| Compound | Symmetry | System | Theory | Calculated bandgap energy [eV] |
|---|---|---|---|---|
| Ba₅Mg(100) slab | #12 | 20.5-Å-thick slab | r²SCAN | 0.00 |
| MgGa₂Al₂(100) slab | #139 | 6.2-Å-thick slab | rMS-RPBEl | 0.00 |
| Ti₂VSi₃ | #38 | - | DFT-LDA | 0.00 |
| SrYAgSe₃ | #11 | - | HSE | 1.67 |